DFT results

* otherwise Cl-covered Si(001) with a (2×1) reconstruction, reaction SiHCl(g) → SiHCl* (addition to dangling bonds; the Si atom bridges the two sites) at the two atoms of one dimer (bare Ge and bare Ge), cell cross-section 2.36 nm² parallel to the surface: r2SCAN+rVV10 (remark: this method missed its lab check on barriers; no saddle was found) ΔE‡ (from the start of the path) 0.00 eV
* (2×1)-reconstructed Si(100) surface with each dimer atom capped by a single H, etch step (*Si)2(*SiH)SiF + HF(g) → (*Si)(*SiH)SiF2 + *SiH (HF breaking the Si-Si back bond; biaxially strained by -2%), computational cell spanning 1.14 nm² in the surface plane: HSE06-D3(BJ)//r2SCAN+rVV10 (remark: r2SCAN+rVV10 missed its lab check on barriers) forward barrier from the adsorbed state 1.76 eV, TS energy relative to isolated reactants 1.44 eV, energy barrier for the reverse reaction 2.00 eV
* methylated amorphous SiO2 as a model for SiOCH, with 2.8 Si–CH3 nm⁻² and 1.4 OH nm⁻², reaction C2H3O2* + H2 → AcOH + H* at a full inhibitor layer of acetic acid (bound by AcOH + OH* → C2H3O2* + H2O; 0.7 per nm²), cell footprint 1.45 nm²: HSE06-D3(BJ)//r2SCAN+rVV10 (remark: r2SCAN+rVV10 missed its lab check on layers' densities and losses; one patch of a glass that a learned potential made; the slab may have a lower form) activation energy E_a referenced to the adsorbed state 1.46 eV, E_TS relative to the separated reactants 1.37 eV, reaction energy to the adsorbed products, relative to the separated reactants 0.48 eV, ΔE, separated reactants → separated products 0.93 eV, energy required to desorb the gaseous product 0.45 eV
* amorphous Si3N4 with 4.3 NH2 and 4.3 NH per nm², reaction [C5H7O2]* + Hf(OtBu)4 → OtBu* + [C5H7O2]Hf(OtBu)3 (Hf(OtBu)4 = tetrakis(tert-butoxo)hafnium) at a full inhibitor layer of acetylacetone (enol) (bound by Hacac + NH2* → C5H7O2* + NH3; 3.4 per nm²), 1.16 nm² cell: rev-vdW-DF2//r2SCAN+rVV10 (remark: not checked against measurements; crowded by its periodic images; from a constrained structure, not a true saddle; its edge-sharing tetrahedra may be unusually reactive; one patch of a glass that a learned potential made; the slab has a lower form) activation energy E_a referenced to the adsorbed state 7.34 eV